First-principles data

BaSr2PtO6 [No. 14] / r2SCAN meta-GGA (remark: has imaginary modes; may be too low, without LO-TO splitting) / high-frequency edge of the phonon DOS: 654 cm^-1